Simulation summary

Compound & Space group & Case & Functional & Remark & Result \\
\hline
Ba$_2$Zn & - & (110) slab, about 12 Å thick, with Ca for the outermost Ba & HSE12 & - & density of states within about 0.2 eV of the Fermi level 0.701 states/eV per atom \\
K$_2$H$_2$MnOF$_5$ & P2$_1$/m & Mn$_{\mathrm{i}}^{0}$, 44-atom cell & revPBE0 & not the ground state; doubtful: the result may owe much to the strain of another method's geometry & calculated widest gap near the Fermi level 2.209 eV; calculated gap between filled and empty levels 0.939 eV \\
HfZrNi4 & F-43m & neutral Zr vacancy, 24-atom cell & optB86b-vdW & - & density of states within about 0.4 eV of the Fermi level 0.831 states/eV per atom \\
NiTl$_2$OsO$_6$ & Fm$\bar{3}$m & Ga$_{\mathrm{Ni}}$, 1 in 4 & r2SCAN+rVV10 & not the ground state; doubtful: the moment doesn't fit the electron count, so bands are partly filled on this k-mesh & calculated gap between filled and empty levels 0.000 eV \\
VRh2Ga & P4/mmm & Cu substituting for Rh, 1 in 16 & r2SCAN meta-GGA & - & density of states within about 0.4 eV of the Fermi level 0.614 states/eV per atom \\
Mg2Sc3GaO8 & Cm & neutral Ga-on-Sc antisite (site 1 of 3), 28-atom cell, from the pure elements & SevenNet-l3i5 (machine-learned potential) & - & formation energy 4.93 eV \\
(001)-oriented YPdGe$_2$ surface & Cmcm & 8.5 Å film & r2SCAN meta-GGA & - & work function 4.04 eV \\
Ba$_2$AuAg$_3$Sn$_4$ & C222 & Cs$_{\mathrm{Ba}}$, 1 in 6 & r2SCAN meta-GGA & - & substitution energy 2.15 eV \\
MgNi4P2 & R-3m & (11-20) surface, 7.5 Å film & DFT (PBEsol) & - & surface energy 1.59 J/m2 \\
CaZn2Al2 & P4/nmm & (110) surface, 8.3 Å film & DFT (PBEsol) & doubtful & density of states within about 0.2 eV of the Fermi level 0.464 states/eV per atom \\
PtPd6Au & P4/mmm & Ir substituting for Pt, 1 in 4 & DFT (PBEsol) & - & substitution energy 0.51 eV \\
Ba2Ag4Bi3Sb & C222 & Pb substituting for Bi (5-fold site), 1 in 9 & r2SCAN meta-GGA & - & substitution energy 0.53 eV \\
(10$\bar{1}$0)-oriented Co$_4$ZnGa$_3$ surface & R$\bar{3}$m & 3.5 Å film & HSE06 hybrid DFT & - & density of states within about 0.2 eV of the Fermi level 0.300 states/eV per atom; spin polarisation near the Fermi level 32.73 %; largest spin moment on one atom 2.147 μB \\
NbRhPtCu & I$\bar{4}$m2 & - & PET-MAD-S 1.6 (machine-learned potential) & - & lowest optical phonon at the zone centre (negative if imaginary) 132.8 cm⁻¹ \\
(010)-oriented ordered In$_{0.8}$Al$_{0.2}$As$_{0.6}$Sb$_{0.4}$ surface & Cm & 4.4 Å film & DFT (PBEsol) & - & surface energy 0.44 J/m2 \\
La$_5$Ta$_2$O$_{12}$ & C2/m & - & MACE-MPA-0 (machine-learned potential) & - & formation energy -3.48 eV/atom \\
Ca$_2$PdZn$_4$Si$_3$ & P$\bar{4}$m2 & In$_{\mathrm{Zn}}$ (site 1 of 3), 1 in 12 & r2SCAN meta-GGA & - & lattice constant a 4.117 Å; lattice constant c 10.71 Å; mean distance from the doped site to its 4 nearest neighbours 2.640 Å; change in volume per atom 2.376 % \\
PdAu4Ag4 & I4/mmm & (001) surface, 4.0 Å film & DFT (PBEsol) & doubtful: the k-mesh, or the interpolation on it, may be too coarse & density of states within about 0.2 eV of the Fermi level 0.337 states/eV per atom \\
AsTeS$_2$ & P1 & I$_{\mathrm{S}}$ (site 1 of 4), 6.25% I & HSE06+D3(BJ) & - & calculated widest gap near the Fermi level 0.839 eV; calculated gap between filled and empty levels 0.000 eV \\
ordered CsK$_{0.5}$Rb$_{0.5}$HgTe & P4$_2$22 & - & r2SCAN meta-GGA & - & formation energy -0.91 eV/atom \\
(100)-oriented Ti$_6$MoCu surface & I4/mmm & 8.6 Å film & r2SCAN meta-GGA & - & work function 3.97 eV \\
Ra2PdO3 & Immm & - & HSE06 hybrid DFT & - & volume 18.7 Å³/atom \\
MgCdSn2O6 & R3 & - & SevenNet-0 (machine-learned potential) & - & formation energy -1.79 eV/atom \\
CoSi$_{31}$ & R3 & close pair & r2SCAN+rVV10 & doubtful: it includes the strain energy of another functional's geometry & interaction energy of the pair (negative for attraction) 0.407 eV \\
ordered Sn$_{0.25}$Ge$_{0.25}$Si$_{0.5}$O$_2$ & P1 & - & DFT (PBEsol) & - & mean electron effective mass 0.63 m_e \\
Ca$_2$ZnGa$_6$ & C2/m & - & MACE-MPA-0 (machine-learned potential) & - & shear modulus (Hill average) 18.28 GPa; Young's modulus (Hill average) 48.02 GPa; Poisson's ratio (Hill average) 0.313; longitudinal speed of sound in a polycrystal 3.595 km/s; transverse speed of sound in a polycrystal 1.875 km/s; elastic Debye temperature 230.1 K \\
ordered Ag$_2$Cu$_2$TiSe$_{0.5}$S$_{3.5}$ & C2 & close pair & DFT-LDA & doubtful: it includes the strain energy of another functional's geometry & interaction energy of the pair (negative for attraction) -0.002 eV \\
Ni2PbPtO6 & No. 146 & - & HSE06 hybrid DFT & - & density of states within about 0.4 eV of the Fermi level 0.077 states/eV per atom; largest spin moment on one atom 1.690 μB \\
Zr$_4$Ta$_2$C$_5$ & C2/m & - & HSE03+SOC & - & density of states within about 0.4 eV of the Fermi level 0.242 states/eV per atom \\
InGa2AlP4 & Amm2 & neutral P-on-Ga antisite (site 1 of 2), 32-atom cell & WC & doubtful & net spin moment of the cell 0.221 μB; largest spin moment on one atom 0.036 μB \\
Ti$_4$In$_2$C & I4$_1$/amd & - & r2SCAN+rVV10 & - & density of states within about 0.4 eV of the Fermi level 0.719 states/eV per atom \\
(010)-oriented SnO surface & P2$_1$2$_1$2$_1$ & 10.9 Å film & HSE06 hybrid DFT & - & mean distance to the nearest neighbour 2.042 Å; distance between the film's outermost nuclei 10.15 Å; shortest distance between two atoms 1.972 Å \\